Relaxed structures from a DFT study of Ga on Ta's site at the 1/2⟨111⟩ 71° mixed dislocation in Ta (Im-3m)

They can include metastable forms and reference structures, such as a clean host or a free molecule. Learned potentials proposed many of the starting structures, and made any amorphous part.

The defect in the dipole's cell (GaTa413), relaxed in PBEsol with the first 225 atoms held:
414
Lattice="30.8487 0 -0.4737 1.2608 27.9065 0.4453 0 0 8.5265" pbc="T T T"
Ta 18.21 3.347 -0.18
Ta 26.488 3.178 -0.105
Ta 22.396 5.496 -0.124
Ta 30.56 5.538 -0.113
Ta 26.447 7.771 -0.126
Ta 18.468 7.927 -0.065
Ta 14.782 10.532 0.032
Ta 14.874 15.332 0.028
Ta 7.152 10.682 0.148
Ta 10.999 13.112 0.087
Ta 3.541 8.005 0.234
Ta 10.897 8.396 0.165
Ta 4.018 3.467 0.433
Ta 8.194 5.916 0.442
Ta 8.321 1.388 0.553
Ta 16.731 1.161 0.71
Ta 12.544 3.618 0.685
Ta 20.988 3.244 0.791
Ta 25.112 5.465 0.83
Ta 16.938 5.655 0.817
Ta 29.119 7.811 0.797
Ta 29.246 3.231 0.864
Ta 21.11 7.844 0.857
Ta 17.312 10.373 0.935
Ta 13.34 8.198 1.018
Ta 13.573 13.009 0.996
Ta 13.613 17.757 0.997
Ta 9.647 20.142 1.04
Ta 13.698 22.417 1.038
Ta 9.606 24.735 1.019
Ta 5.402 26.893 0.951
Ta 6.077 8.172 1.098
Ta 9.707 10.812 1.052
Ta 9.69 15.467 1.05
Ta 13.751 26.983 1.077
Ta 2.459 5.63 1.303
Ta 2.677 1.157 1.415
Ta 6.875 3.611 1.431
Ta 11.108 1.388 1.567
Ta 19.551 1.027 1.691
Ta 15.388 3.482 1.689
Ta 11.217 5.923 1.664
Ta 23.741 3.183 1.763
Ta 27.831 5.48 1.782
Ta 19.676 5.563 1.765
Ta 23.771 7.785 1.788
Ta 19.88 10.25 1.843
Ta 15.867 8.04 1.885
Ta 8.526 8.387 1.937
Ta 16.119 12.861 1.906
Ta 16.213 17.662 1.913
Ta 8.203 26.988 1.936
Ta 12.26 10.707 1.957
Ta 8.401 13.1 2.016
Ta 12.291 15.434 1.957
Ta 8.356 17.796 2.011
Ta 12.322 20.127 1.968
Ta 16.417 22.349 1.992
Ta 8.263 22.433 1.974
Ta 12.353 24.729 1.994
Ta 4.626 10.489 2.079
Ta 16.543 26.885 2.065
Ta 0.925 7.888 2.187
Ta 1.184 3.33 2.306
Ta 5.258 5.752 2.266
Ta 5.515 1.293 2.397
Ta 9.711 3.66 2.478
Ta 13.907 1.295 2.568
Ta 26.488 3.178 2.737
Ta 18.21 3.347 2.662
Ta 22.396 5.496 2.718
Ta 30.56 5.538 2.73
Ta 14.147 5.773 2.69
Ta 26.447 7.771 2.716
Ta 18.468 7.927 2.778
Ta 14.782 10.532 2.874
Ta 10.998 13.112 2.929
Ta 14.874 15.332 2.871
Ta 10.988 17.809 2.925
Ta 14.983 20.069 2.899
Ta 10.982 22.448 2.926
Ta 6.848 24.683 2.892
Ta 10.978 27.022 2.926
Ta 10.897 8.396 3.007
Ta 7.152 10.682 2.99
Ta 15.106 24.668 2.965
Ta 3.541 8.005 3.076
Ta 4.018 3.467 3.275
Ta 8.194 5.916 3.284
Ta 8.321 1.388 3.396
Ta 12.544 3.618 3.527
Ta 16.731 1.161 3.552
Ta 20.988 3.244 3.633
Ta 29.119 7.81 3.639
Ta 29.246 3.231 3.706
Ta 25.112 5.465 3.672
Ta 16.938 5.655 3.659
Ta 21.11 7.844 3.699
Ta 17.312 10.373 3.777
Ta 13.573 13.009 3.838
Ta 13.613 17.757 3.839
Ta 5.402 26.893 3.793
Ta 6.078 8.172 3.94
Ta 13.341 8.199 3.86
Ta 9.707 10.812 3.894
Ta 9.69 15.466 3.893
Ta 9.647 20.142 3.882
Ta 13.698 22.417 3.88
Ta 9.606 24.735 3.861
Ta 13.751 26.983 3.919
Ta 2.459 5.63 4.145
Ta 2.677 1.157 4.257
Ta 6.875 3.611 4.273
Ta 11.108 1.388 4.409
Ta 19.551 1.027 4.533
Ta 15.388 3.482 4.531
Ta 11.216 5.923 4.506
Ta 23.74 3.183 4.605
Ta 27.831 5.48 4.624
Ta 19.676 5.563 4.607
Ta 23.771 7.785 4.63
Ta 15.867 8.04 4.727
Ta 19.88 10.25 4.685
Ta 16.119 12.861 4.748
Ta 8.527 8.387 4.779
Ta 12.26 10.707 4.799
Ta 12.291 15.434 4.799
Ta 16.213 17.662 4.755
Ta 12.322 20.127 4.81
Ta 16.417 22.349 4.834
Ta 8.263 22.433 4.816
Ta 12.353 24.729 4.836
Ta 8.203 26.988 4.778
Ta 4.626 10.489 4.921
Ta 8.401 13.1 4.858
Ta 8.356 17.796 4.853
Ta 16.543 26.885 4.907
Ta 0.925 7.888 5.029
Ta 1.184 3.33 5.148
Ta 5.258 5.752 5.108
Ta 5.515 1.293 5.239
Ta 9.711 3.66 5.32
Ta 13.907 1.295 5.41
Ta 18.21 3.347 5.504
Ta 14.147 5.773 5.532
Ta 26.488 3.178 5.58
Ta 22.396 5.496 5.561
Ta 30.56 5.538 5.572
Ta 26.447 7.771 5.558
Ta 18.468 7.927 5.62
Ta 14.782 10.532 5.716
Ta 14.874 15.332 5.713
Ta 14.984 20.069 5.741
Ta 6.848 24.683 5.734
Ta 10.897 8.396 5.849
Ta 7.152 10.682 5.833
Ta 10.999 13.113 5.771
Ta 10.988 17.809 5.767
Ta 10.982 22.448 5.768
Ta 15.106 24.668 5.807
Ta 10.978 27.022 5.768
Ta 3.541 8.005 5.918
Ta 4.018 3.467 6.117
Ta 8.194 5.916 6.127
Ta 8.321 1.388 6.238
Ta 16.731 1.161 6.394
Ta 12.544 3.618 6.369
Ta 20.988 3.244 6.476
Ta 29.246 3.231 6.548
Ta 25.112 5.465 6.514
Ta 16.938 5.655 6.501
Ta 21.11 7.843 6.541
Ta 29.119 7.811 6.482
Ta 17.312 10.373 6.619
Ta 5.402 26.893 6.635
Ta 13.341 8.198 6.702
Ta 9.707 10.812 6.736
Ta 13.573 13.009 6.68
Ta 9.69 15.467 6.735
Ta 13.613 17.757 6.681
Ta 9.647 20.142 6.724
Ta 13.698 22.417 6.722
Ta 9.606 24.735 6.703
Ta 6.077 8.172 6.782
Ta 13.751 26.983 6.761
Ta 2.459 5.63 6.987
Ta 2.677 1.157 7.099
Ta 6.875 3.611 7.115
Ta 11.108 1.388 7.251
Ta 11.217 5.923 7.347
Ta 19.551 1.027 7.376
Ta 23.741 3.183 7.447
Ta 15.388 3.482 7.373
Ta 19.676 5.563 7.45
Ta 27.831 5.48 7.467
Ta 23.771 7.785 7.473
Ta 19.88 10.25 7.527
Ta 15.867 8.04 7.57
Ta 8.527 8.387 7.621
Ta 12.26 10.707 7.641
Ta 16.119 12.861 7.591
Ta 12.291 15.434 7.642
Ta 16.213 17.662 7.598
Ta 8.203 26.988 7.62
Ta 8.401 13.1 7.7
Ta 8.356 17.796 7.695
Ta 12.322 20.127 7.653
Ta 16.417 22.349 7.676
Ta 8.263 22.433 7.659
Ta 12.353 24.729 7.678
Ta 16.543 26.885 7.75
Ta 4.626 10.49 7.763
Ta 0.925 7.888 7.871
Ta 1.184 3.33 7.99
Ta 5.258 5.752 7.95
Ta 5.515 1.293 8.081
Ta 9.712 3.66 8.162
Ta 13.907 1.295 8.252
Ta 14.147 5.772 8.374
Ta 10.988 17.809 8.61
Ta 14.983 20.069 8.584
Ta 10.982 22.448 8.611
Ta 6.848 24.683 8.577
Ta 15.106 24.668 8.65
Ta 10.978 27.022 8.611
Ta 22.346 0.927 -0.166
Ta 30.351 10.194 -0.191
Ta 30.257 14.95 -0.199
Ta 22.48 10.159 -0.084
Ta 26.402 12.45 -0.139
Ta 22.528 14.921 -0.086
Ta 30.687 1.015 -0.035
Ta 18.663 12.717 -0.027
Ta 7.092 15.406 0.149
Ta 19.144 22.258 0.098
Ta 3.279 12.8 0.209
Ta 23.528 24.302 0.222
Ta 19.357 26.754 0.202
Ta 27.843 21.952 0.44
Ta 27.772 26.51 0.356
Ta 25.288 19.557 0.695
Ta 25.118 0.887 0.826
Ta 25.102 10.106 0.83
Ta 28.999 12.507 0.767
Ta 25.087 14.793 0.826
Ta 28.949 17.232 0.766
Ta 21.219 12.589 0.882
Ta 17.437 15.202 0.939
Ta 21.334 17.396 0.882
Ta 17.627 19.982 0.982
Ta 5.536 22.378 1.029
Ta 1.216 24.434 0.959
Ta 5.829 12.969 1.113
Ta 5.741 17.719 1.108
Ta 21.917 22.144 1.057
Ta 17.876 24.568 1.093
Ta 2.086 10.319 1.183
Ta 1.961 15.114 1.182
Ta 1.733 19.908 1.164
Ta 22.183 26.622 1.184
Ta 26.38 24.234 1.263
Ta 30.568 26.608 1.363
Ta 30.825 22.145 1.501
Ta 27.734 10.118 1.745
Ta 27.685 14.823 1.733
Ta 31.463 17.43 1.675
Ta 27.891 0.92 1.82
Ta 23.8 12.487 1.798
Ta 19.982 15.059 1.849
Ta 23.865 17.238 1.785
Ta 27.618 19.522 1.793
Ta 20.235 19.872 1.876
Ta 4.058 24.583 1.927
Ta 0.728 12.635 2.147
Ta 4.513 15.278 2.084
Ta 4.323 20.024 2.05
Ta 24.828 21.991 2.052
Ta 20.691 24.436 2.064
Ta 24.991 26.52 2.181
Ta 29.21 24.286 2.323
Ta 22.346 0.927 2.676
Ta 30.352 10.194 2.651
Ta 26.401 12.45 2.702
Ta 30.266 14.936 2.65
Ta 26.402 17.118 2.704
Ta 22.768 19.731 2.742
Ta 30.012 19.73 2.7
Ta 30.689 1.018 2.808
Ta 22.479 10.158 2.758
Ta 18.662 12.716 2.815
Ta 22.526 14.921 2.755
Ta 18.788 17.541 2.821
Ta 2.56 26.752 2.817
Ta 2.785 22.284 2.934
Ta 19.147 22.255 2.938
Ta 7.091 15.406 2.991
Ta 6.975 20.103 2.961
Ta 19.359 26.752 3.045
Ta 3.28 12.8 3.051
Ta 3.158 17.591 3.055
Ta 23.544 24.293 3.062
Ta 27.776 26.515 3.2
Ta 27.873 21.983 3.299
Ta 28.997 12.505 3.611
Ta 28.933 17.226 3.611
Ta 25.229 19.533 3.552
Ta 25.117 0.887 3.669
Ta 25.103 10.105 3.673
Ta 21.218 12.588 3.726
Ta 25.093 14.807 3.661
Ta 21.327 17.39 3.723
Ta 17.437 15.201 3.781
Ta 17.63 19.982 3.823
Ta 1.215 24.434 3.797
Ta 21.928 22.151 3.898
Ta 5.535 22.377 3.872
Ta 17.878 24.567 3.934
Ta 2.087 10.316 4.025
Ta 5.829 12.969 3.955
Ta 1.962 15.118 4.024
Ta 5.741 17.719 3.951
Ta 1.711 19.905 4.006
Ta 22.189 26.616 4.027
Ta 26.384 24.24 4.108
Ta 30.572 26.61 4.207
Ta 30.824 22.141 4.345
Ta 31.453 17.427 4.527
Ta 27.734 10.118 4.586
Ta 23.799 12.486 4.638
Ta 27.694 14.818 4.58
Ta 23.849 17.235 4.635
Ta 27.891 0.921 4.663
Ta 19.982 15.06 4.69
Ta 27.549 19.518 4.705
Ta 20.243 19.874 4.727
Ta 4.054 24.583 4.768
Ta 4.514 15.277 4.926
Ta 4.319 20.026 4.892
Ta 24.854 21.99 4.909
Ta 20.689 24.439 4.905
Ta 0.728 12.636 4.989
Ta 24.993 26.52 5.025
Ta 29.204 24.281 5.166
Ta 22.346 0.928 5.519
Ta 30.352 10.193 5.493
Ta 26.399 12.45 5.546
Ta 30.269 14.925 5.482
Ta 26.377 17.106 5.547
Ta 30.688 1.016 5.65
Ta 22.48 10.16 5.6
Ta 22.528 14.919 5.598
Ta 22.779 19.734 5.592
Ta 29.993 19.737 5.56
Ta 18.662 12.716 5.657
Ta 18.79 17.543 5.664
Ta 2.56 26.753 5.66
Ta 7.092 15.407 5.833
Ta 6.973 20.103 5.803
Ta 2.788 22.281 5.774
Ta 19.146 22.256 5.781
Ta 3.28 12.8 5.895
Ta 3.154 17.595 5.894
Ta 23.536 24.298 5.901
Ta 19.357 26.755 5.886
Ta 27.772 26.513 6.044
Ta 27.859 21.942 6.154
Ta 28.947 17.218 6.449
Ta 25.271 19.575 6.436
Ta 25.118 0.885 6.511
Ta 25.104 10.106 6.515
Ta 28.997 12.507 6.453
Ta 25.095 14.813 6.511
Ta 21.219 12.588 6.567
Ta 17.436 15.202 6.624
Ta 21.33 17.395 6.568
Ta 1.213 24.434 6.639
Ta 17.625 19.981 6.665
Ta 21.907 22.148 6.738
Ta 5.535 22.378 6.713
Ta 5.828 12.97 6.797
Ta 5.739 17.719 6.792
Ta 1.699 19.909 6.849
Ta 17.877 24.568 6.777
Ta 2.086 10.318 6.867
Ta 1.963 15.114 6.867
Ta 26.377 24.223 6.936
Ta 22.184 26.622 6.868
Ta 30.566 26.602 7.049
Ta 30.827 22.143 7.187
Ta 27.734 10.119 7.429
Ta 27.686 14.809 7.422
Ta 31.464 17.432 7.368
Ta 27.891 0.918 7.504
Ta 23.8 12.489 7.478
Ta 19.982 15.059 7.532
Ta 23.863 17.243 7.472
Ga 27.632 19.442 7.518
Ta 20.235 19.877 7.566
Ta 4.054 24.582 7.611
Ta 4.326 20.027 7.728
Ta 24.756 22.03 7.742
Ta 20.689 24.439 7.747
Ta 0.727 12.638 7.835
Ta 4.514 15.277 7.768
Ta 24.991 26.517 7.864
Ta 29.19 24.263 8.013
Ta 26.397 17.11 8.388
Ta 22.797 19.733 8.432
Ta 30.042 19.746 8.382
Ta 18.792 17.542 8.506
Ta 2.559 26.751 8.501
Ta 6.978 20.103 8.646
Ta 2.795 22.285 8.618
Ta 3.161 17.591 8.735

The defect in the dipole's cell (GaTa413), relaxed in PBEsol with the first 225 atoms held:
414
Lattice="30.8487 0 -0.4737 1.2608 27.9065 0.4453 0 0 8.5265" pbc="T T T"
Ta 30.353 10.195 -0.191
Ta 22.396 5.496 -0.124
Ta 30.56 5.538 -0.113
Ta 26.447 7.771 -0.126
Ta 18.468 7.927 -0.065
Ta 22.48 10.155 -0.084
Ta 14.782 10.532 0.032
Ta 14.874 15.332 0.028
Ta 7.152 10.682 0.148
Ta 10.999 13.112 0.087
Ta 7.092 15.407 0.147
Ta 3.541 8.005 0.234
Ta 10.897 8.396 0.165
Ta 3.28 12.8 0.208
Ta 4.018 3.467 0.433
Ta 8.194 5.916 0.442
Ta 8.321 1.388 0.553
Ta 12.544 3.618 0.685
Ta 25.112 5.465 0.83
Ta 16.938 5.655 0.817
Ta 29.119 7.811 0.797
Ta 25.105 10.104 0.831
Ta 21.11 7.844 0.857
Ta 17.312 10.373 0.935
Ta 13.34 8.198 1.018
Ta 13.573 13.009 0.996
Ta 13.613 17.757 0.997
Ta 9.647 20.142 1.04
Ta 5.534 22.376 1.026
Ta 9.606 24.735 1.019
Ta 5.402 26.893 0.951
Ta 6.077 8.172 1.098
Ta 9.707 10.812 1.052
Ta 5.829 12.969 1.112
Ta 9.69 15.467 1.05
Ta 5.74 17.719 1.105
Ta 13.751 26.983 1.077
Ta 2.086 10.318 1.183
Ta 2.459 5.63 1.303
Ta 2.677 1.157 1.415
Ta 6.875 3.611 1.431
Ta 11.108 1.388 1.567
Ta 15.388 3.482 1.689
Ta 11.217 5.923 1.664
Ta 27.736 10.117 1.745
Ta 27.831 5.48 1.782
Ta 19.676 5.563 1.765
Ta 23.771 7.785 1.788
Ta 19.88 10.25 1.843
Ta 15.867 8.04 1.885
Ta 8.526 8.387 1.937
Ta 16.119 12.861 1.906
Ta 8.203 26.988 1.936
Ta 12.26 10.707 1.957
Ta 8.401 13.1 2.016
Ta 12.291 15.434 1.957
Ta 8.356 17.796 2.011
Ta 12.322 20.127 1.968
Ta 8.263 22.433 1.974
Ta 12.353 24.729 1.994
Ta 4.626 10.489 2.079
Ta 0.728 12.636 2.148
Ta 4.515 15.278 2.082
Ta 0.925 7.888 2.187
Ta 1.184 3.33 2.306
Ta 5.258 5.752 2.266
Ta 5.515 1.293 2.397
Ta 9.711 3.66 2.478
Ta 13.907 1.295 2.568
Ta 22.396 5.496 2.718
Ta 30.56 5.538 2.73
Ta 14.147 5.773 2.69
Ta 26.447 7.771 2.716
Ta 30.353 10.195 2.651
Ta 18.468 7.927 2.778
Ta 22.48 10.155 2.758
Ta 14.782 10.532 2.874
Ta 10.998 13.112 2.929
Ta 14.874 15.332 2.871
Ta 10.988 17.809 2.925
Ta 10.982 22.448 2.926
Ta 6.848 24.683 2.892
Ta 10.978 27.022 2.926
Ta 10.897 8.396 3.007
Ta 7.152 10.682 2.99
Ta 7.092 15.407 2.989
Ta 6.974 20.103 2.959
Ta 3.541 8.005 3.076
Ta 3.28 12.8 3.051
Ta 4.018 3.467 3.275
Ta 8.194 5.916 3.284
Ta 8.321 1.388 3.396
Ta 12.544 3.618 3.527
Ta 29.119 7.81 3.639
Ta 25.112 5.465 3.672
Ta 16.938 5.655 3.659
Ta 21.11 7.844 3.699
Ta 25.105 10.104 3.673
Ta 17.312 10.373 3.777
Ta 13.573 13.009 3.838
Ta 13.613 17.757 3.839
Ta 5.402 26.893 3.793
Ta 6.078 8.172 3.94
Ta 13.341 8.199 3.86
Ta 9.707 10.812 3.894
Ta 9.69 15.466 3.893
Ta 5.74 17.719 3.947
Ta 9.647 20.142 3.882
Ta 5.534 22.376 3.869
Ta 9.606 24.735 3.861
Ta 13.751 26.983 3.919
Ta 2.086 10.318 4.026
Ta 5.829 12.969 3.954
Ta 2.459 5.63 4.145
Ta 2.677 1.157 4.257
Ta 6.875 3.611 4.273
Ta 11.108 1.388 4.409
Ta 15.388 3.482 4.531
Ta 11.216 5.923 4.506
Ta 27.831 5.48 4.624
Ta 19.676 5.563 4.607
Ta 23.771 7.785 4.63
Ta 27.736 10.117 4.587
Ta 15.867 8.04 4.727
Ta 19.88 10.25 4.685
Ta 16.119 12.861 4.748
Ta 8.527 8.387 4.779
Ta 12.26 10.707 4.799
Ta 12.291 15.434 4.799
Ta 12.322 20.127 4.81
Ta 8.263 22.433 4.816
Ta 12.353 24.729 4.836
Ta 8.203 26.988 4.778
Ta 4.626 10.489 4.921
Ta 8.401 13.1 4.858
Ta 4.515 15.278 4.924
Ta 8.356 17.796 4.853
Ta 0.925 7.888 5.029
Ta 0.728 12.636 4.99
Ta 1.184 3.33 5.148
Ta 5.258 5.752 5.108
Ta 5.515 1.293 5.239
Ta 9.711 3.66 5.32
Ta 13.907 1.295 5.41
Ta 14.147 5.773 5.532
Ta 30.353 10.195 5.493
Ta 22.396 5.496 5.561
Ta 30.56 5.538 5.572
Ta 26.447 7.771 5.558
Ta 18.468 7.927 5.62
Ta 22.48 10.155 5.601
Ta 14.782 10.532 5.716
Ta 14.874 15.332 5.713
Ta 6.848 24.683 5.734
Ta 10.897 8.396 5.849
Ta 7.152 10.682 5.833
Ta 10.999 13.113 5.771
Ta 7.092 15.407 5.831
Ta 10.988 17.809 5.767
Ta 6.974 20.103 5.801
Ta 10.982 22.448 5.768
Ta 10.978 27.022 5.768
Ta 3.541 8.005 5.918
Ta 3.28 12.8 5.893
Ta 4.018 3.467 6.117
Ta 8.194 5.916 6.127
Ta 8.321 1.388 6.238
Ta 12.544 3.618 6.369
Ta 25.112 5.465 6.514
Ta 16.938 5.655 6.501
Ta 21.11 7.843 6.541
Ta 29.119 7.811 6.482
Ta 25.105 10.104 6.515
Ta 17.312 10.373 6.619
Ta 5.402 26.893 6.635
Ta 13.341 8.198 6.702
Ta 9.707 10.812 6.736
Ta 13.573 13.009 6.68
Ta 9.69 15.467 6.735
Ta 13.613 17.757 6.681
Ta 9.647 20.142 6.724
Ta 5.534 22.376 6.711
Ta 9.606 24.735 6.703
Ta 6.077 8.172 6.782
Ta 5.829 12.969 6.796
Ta 5.74 17.719 6.789
Ta 13.751 26.983 6.761
Ta 2.086 10.318 6.868
Ta 2.459 5.63 6.987
Ta 2.677 1.157 7.099
Ta 6.875 3.611 7.115
Ta 11.108 1.388 7.251
Ta 11.217 5.923 7.347
Ta 15.388 3.482 7.373
Ta 19.676 5.563 7.45
Ta 27.736 10.117 7.43
Ta 27.831 5.48 7.467
Ta 23.771 7.785 7.473
Ta 19.88 10.25 7.527
Ta 15.867 8.04 7.57
Ta 8.527 8.387 7.621
Ta 12.26 10.707 7.641
Ta 16.119 12.861 7.591
Ta 12.291 15.434 7.642
Ta 8.203 26.988 7.62
Ta 8.401 13.1 7.7
Ta 8.356 17.796 7.695
Ta 12.322 20.127 7.653
Ta 8.263 22.433 7.659
Ta 12.353 24.729 7.678
Ta 4.626 10.49 7.763
Ta 0.728 12.636 7.832
Ta 4.515 15.278 7.767
Ta 0.925 7.888 7.871
Ta 1.184 3.33 7.99
Ta 5.258 5.752 7.95
Ta 5.515 1.293 8.081
Ta 9.712 3.66 8.162
Ta 13.907 1.295 8.252
Ta 14.147 5.772 8.374
Ta 10.988 17.809 8.61
Ta 6.974 20.103 8.643
Ta 10.982 22.448 8.611
Ta 6.848 24.683 8.577
Ta 10.978 27.022 8.611
Ta 22.345 0.931 -0.156
Ta 18.209 3.347 -0.176
Ta 30.259 14.942 -0.199
Ta 26.487 3.175 -0.104
Ta 26.4 12.455 -0.136
Ta 22.526 14.912 -0.09
Ta 30.689 1.019 -0.035
Ta 18.661 12.71 -0.027
Ta 19.152 22.25 0.097
Ta 19.36 26.75 0.209
Ta 23.52 24.348 0.286
Ta 27.763 26.506 0.362
Ta 27.985 21.992 0.487
Ta 16.73 1.162 0.713
Ta 25.115 0.886 0.835
Ta 20.989 3.244 0.793
Ta 28.998 12.508 0.768
Ta 25.095 14.821 0.826
Ta 28.938 17.228 0.761
Ta 25.19 19.593 0.762
Ta 29.244 3.228 0.864
Ta 21.222 12.581 0.884
Ta 17.432 15.194 0.939
Ta 21.309 17.373 0.879
Ta 17.619 19.982 0.975
Ta 13.697 22.417 1.038
Ta 1.234 24.451 0.953
Ta 1.705 19.905 1.146
Ta 21.935 22.137 1.076
Ta 17.885 24.562 1.098
Ta 1.962 15.114 1.178
Ta 22.171 26.63 1.209
Ta 26.388 24.248 1.286
Ta 30.575 26.617 1.361
Ta 30.859 22.159 1.492
Ta 19.552 1.029 1.699
Ta 27.686 14.82 1.742
Ta 31.465 17.424 1.675
Ta 27.89 0.923 1.822
Ta 23.741 3.182 1.766
Ta 23.804 12.485 1.796
Ta 19.978 15.047 1.847
Ta 23.84 17.231 1.781
Ta 27.55 19.523 1.805
Ta 16.212 17.66 1.912
Ta 20.221 19.863 1.866
Ta 4.063 24.585 1.925
Ta 4.32 20.023 2.042
Ta 16.415 22.349 1.99
Ta 24.885 22.031 2.15
Ta 20.705 24.43 2.078
Ta 16.544 26.884 2.068
Ta 24.987 26.517 2.199
Ta 29.219 24.293 2.324
Ta 30.259 14.944 2.642
Ta 30.003 19.743 2.648
Ta 22.349 0.925 2.689
Ta 26.488 3.177 2.738
Ta 18.21 3.348 2.665
Ta 26.402 12.453 2.707
Ta 26.384 17.124 2.712
Ta 22.75 19.709 2.708
Ta 30.691 1.021 2.807
Ta 18.662 12.711 2.815
Ta 22.526 14.907 2.75
Ta 18.778 17.532 2.815
Ta 2.567 26.757 2.816
Ta 14.982 20.069 2.899
Ta 2.792 22.283 2.926
Ta 19.155 22.25 2.942
Ta 3.156 17.594 3.044
Ta 15.106 24.668 2.966
Ta 23.542 24.289 3.109
Ta 19.361 26.748 3.053
Ta 27.78 26.526 3.214
Ta 27.876 21.99 3.317
Ta 16.732 1.16 3.555
Ta 20.989 3.242 3.637
Ta 28.998 12.508 3.61
Ta 28.936 17.229 3.606
Ta 25.186 19.562 3.611
Ta 25.113 0.882 3.677
Ta 29.245 3.23 3.708
Ta 21.222 12.577 3.725
Ta 25.096 14.818 3.671
Ta 21.31 17.367 3.72
Ta 17.432 15.195 3.781
Ta 17.622 19.979 3.817
Ta 1.232 24.445 3.794
Ta 21.958 22.111 3.914
Ta 13.697 22.417 3.88
Ta 17.89 24.561 3.942
Ta 1.961 15.114 4.02
Ta 1.7 19.908 3.987
Ta 22.183 26.618 4.041
Ta 26.384 24.234 4.129
Ta 30.579 26.617 4.205
Ta 30.844 22.16 4.329
Ta 19.554 1.022 4.542
Ta 31.462 17.425 4.515
Ta 23.742 3.18 4.608
Ta 23.804 12.485 4.639
Ta 27.687 14.821 4.585
Ta 23.839 17.21 4.626
Ta 27.886 0.921 4.664
Ta 19.976 15.04 4.688
Ta 27.552 19.525 4.673
Ta 20.213 19.862 4.709
Ta 16.211 17.659 4.754
Ta 16.415 22.349 4.832
Ta 4.063 24.585 4.767
Ta 4.319 20.024 4.883
Ta 20.717 24.412 4.928
Ta 16.545 26.883 4.909
Ta 24.844 22.021 4.962
Ta 24.989 26.503 5.05
Ta 29.222 24.301 5.172
Ta 22.347 0.922 5.53
Ta 18.212 3.345 5.507
Ta 26.401 12.453 5.548
Ta 30.259 14.942 5.485
Ta 22.734 19.655 5.538
Ta 30.015 19.742 5.486
Ta 30.69 1.021 5.648
Ta 26.488 3.177 5.581
Ta 22.525 14.907 5.595
Ta 26.374 17.135 5.556
Ta 18.662 12.71 5.657
Ta 18.775 17.529 5.656
Ta 14.98 20.068 5.741
Ta 2.568 26.758 5.658
Ta 19.139 22.247 5.779
Ta 2.792 22.282 5.768
Ta 15.107 24.667 5.809
Ta 3.156 17.594 5.886
Ta 19.365 26.745 5.895
Ta 23.548 24.286 5.958
Ta 27.777 26.525 6.048
Ta 27.983 21.991 6.156
Ta 16.733 1.16 6.397
Ta 28.938 17.225 6.443
Ta 25.116 0.888 6.52
Ta 20.99 3.242 6.479
Ta 29.245 3.231 6.548
Ta 28.997 12.508 6.453
Ta 25.095 14.819 6.513
Ta 25.178 19.641 6.485
Ta 21.223 12.579 6.568
Ta 17.432 15.196 6.623
Ta 21.307 17.362 6.569
Ta 1.235 24.447 6.638
Ta 17.616 19.98 6.659
Ta 21.911 22.104 6.736
Ta 13.697 22.417 6.722
Ta 1.707 19.905 6.83
Ta 17.884 24.564 6.783
Ta 1.962 15.114 6.862
Ta 22.194 26.598 6.889
Ta 26.388 24.232 6.962
Ta 30.58 26.617 7.047
Ta 30.854 22.16 7.175
Ta 19.552 1.026 7.378
Ta 23.741 3.18 7.45
Ta 27.685 14.823 7.427
Ta 31.468 17.423 7.359
Ta 27.888 0.919 7.509
Ta 23.804 12.485 7.481
Ta 19.976 15.043 7.532
Ta 23.835 17.243 7.466
Ta 27.587 19.493 7.491
Ta 16.21 17.659 7.596
Ta 20.206 19.855 7.552
Ta 4.063 24.585 7.609
Ta 4.32 20.024 7.725
Ta 16.415 22.35 7.678
Ga 24.736 22.065 7.844
Ta 20.708 24.42 7.768
Ta 16.543 26.885 7.752
Ta 24.991 26.507 7.883
Ta 29.221 24.294 8.006
Ta 30.014 19.747 8.335
Ta 26.375 17.141 8.397
Ta 22.731 19.719 8.384
Ta 18.775 17.53 8.501
Ta 2.57 26.759 8.501
Ta 14.981 20.069 8.583
Ta 2.793 22.283 8.609
Ta 3.157 17.593 8.728
Ta 15.105 24.669 8.651
